First-principles data

compound	space group	method	result
Cd2Cl3F	C2/m	r²SCAN+rVV10	average electron effective mass 0.44 m_0
ThAuSi	P-6m2	r2SCAN meta-GGA	interband part of Im ε(ω) at a photon energy of 3 eV 12; interband part of Im ε(ω) at a photon energy of 5 eV 11
Cs4PoO5	I4	r2SCAN meta-GGA	zz component of the Cs electric-field-gradient tensor in its principal axis system -11.9 ×10²¹ V/m²; EFG asymmetry parameter η at the Cs site 0.83; Cs NQCC (absolute value) 0.990 MHz; highest ν_NQR(Cs) 0.196 MHz; zz component of the Po electric-field-gradient tensor in its principal axis system 6.50 ×10²¹ V/m²; EFG asymmetry parameter η at the Po site 0.00
Ti₃CuAl₂N	Fd3̄m	r2SCAN meta-GGA	PDOS(E_F) of titanium 3d orbitals per eV per atom of Ti 1.20; PDOS(E_F) of copper 3d orbitals per eV per atom of Cu 0.16; PDOS(E_F) of aluminum 3p orbitals per eV per atom of Al 0.19; PDOS(E_F) of nitrogen 2p orbitals per eV per atom of N 0.066
NiIn₃	Cmcm	r2SCAN meta-GGA	ħω_p 5.56 eV; root-mean-square Fermi velocity 8.73 ×10⁵ m/s; ρ_0λ product 14.8 ×10⁻¹⁶ Ω m²; lowest plasma frequency ω_p 5.15 eV; largest principal value of ω_p 6.00 eV; ρλ along the most favorable axis 12.6 ×10⁻¹⁶ Ω m²
SrGaAlSe₄	P4/nbm	r²SCAN+rVV10	m_e* (DOS) 0.35 m_0; conduction-band effective DOS at 300 K 5.3e+18 per cm³; energy separation to the next conduction band 1.78 eV; hole effective mass 0.83 m_0; density of states effective mass of holes 2.7 m_0; N_v at 300 K 1.1e+20 per cm³
K₂SnP₂	Ibam	r²SCAN+rVV10	mean atoms-in-molecules (AIM) basin volume for K 23.8 Å^3; mean atoms-in-molecules (AIM) basin volume for Sn 21.1 Å^3; mean atoms-in-molecules (AIM) basin volume for P 42.8 Å^3
TlYVCl₆	P3̄1c	r²SCAN+U+rVV10	hole effective mass m_h* in the (001) plane 42 m_0
ZrTiIr₂	P4/mmm	r2SCAN meta-GGA	volume-normalised absorption cross-section of a small spherical particle in water over 400–700 nm 9.6 μm²/μm³; volume-normalised absorption cross-section of a small spherical particle in water over 700–1350 nm 4.0 μm²/μm³
VRhPdCu	P4mm	r2SCAN meta-GGA	largest magnetic moment from the spin density integrated over an atomic sphere 0.99 μB
LaCuTeS	P2₁/c	GW (G₀W₀@r²SCAN)	quasiparticle renormalization factor Z at the VBM 0.74; quasiparticle weight at the conduction band minimum 0.76
AgCrSnSe₂S₂	Imm2	HSE06 hybrid DFT	computed E_g 0.83 eV
Ba2HoNbO6	Fm-3m	r2SCAN meta-GGA	shear modulus 88.9 GPa; E 223 GPa; ν 0.26; density ρ 6.95 g cm⁻³; bulk modulus of elasticity 153 GPa; universal anisotropy 0.22
Sc₂RhIn₈	P4/mmm	r2SCAN meta-GGA	PDOS(E_F) of scandium 3d orbitals per eV per atom of Sc 0.58; PDOS(E_F) of rhodium 4d orbitals per eV per atom of Rh 0.38; PDOS(E_F) of indium 5s orbitals per eV per atom of In 0.069; PDOS(E_F) of indium 5p orbitals per eV per atom of In 0.20
C₇H₈Br₂Pd	Pnma	r²SCAN+rVV10	hole effective mass along [010] 1.1 m_0; hole effective mass along a 18 m_0
FePd₂Au	R3m	r2SCAN meta-GGA	enthalpy of formation -0.09 eV/atom
Fe₄Ir₁₅Pd	P4/mmm	r2SCAN meta-GGA	mean net atomic charge of Fe from Bader analysis 0.91 e; mean net atomic charge of Ir from Bader analysis -0.25 e; mean net atomic charge of Pd from Bader analysis 0.10 e
RbKFe₄S₆	Amm2	r²SCAN shifted to the HSE06 gap	computed onset–gap separation (E_onset − E_gap) 0.00 eV; absorption threshold for vertical transitions at α = 10 μm⁻¹ 2.59 eV; linear absorption coefficient (direct transitions, 589 nm) 0.00 per μm; limiting efficiency of a 0.5-micrometre-thick solar cell based on the direct absorption spectrum 12.4 %
Cs₂TiSe₃	Cmcm	r²SCAN+rVV10	computed E_g 1.16 eV
MgPd₄Sn₅	C2/m	r2SCAN meta-GGA	mean net atomic charge of Mg from Bader analysis 1.60 e; mean net atomic charge of Pd from Bader analysis -0.84 e; mean net atomic charge of Sn from Bader analysis 0.35 e
Sr2PdZn4Si3	P-4m2	r2SCAN meta-GGA	interband part of Im ε(ω) at a photon energy of 3 eV 17; interband part of Im ε(ω) at a photon energy of 5 eV 7.4
CdPaI₂F₆	Cmmm	r²SCAN+rVV10	interband part of Im ε(ω) at a photon energy of 0.5 eV 0.19; interband part of Im ε(ω) at a photon energy of 0.75 eV 0.05; interband part of Im ε(ω) at a photon energy of 1 eV 0.05; interband part of Im ε(ω) at a photon energy of 1.25 eV 0.03; interband part of Im ε(ω) at a photon energy of 1.5 eV 0.03; interband part of Im ε(ω) at a photon energy of 2 eV 0.10
Nb2Co6B	Fm-3m	r2SCAN meta-GGA	mean atoms-in-molecules (AIM) basin volume for Nb 12.4 Å^3; mean atoms-in-molecules (AIM) basin volume for Co 11.5 Å^3; mean atoms-in-molecules (AIM) basin volume for B 6.8 Å^3
Sr₂VO₄	P2₁/c	r²SCAN+U	C11 150 GPa; C12 50.3 GPa; C13 59.6 GPa; C22 176 GPa; C23 54.0 GPa; C33 131 GPa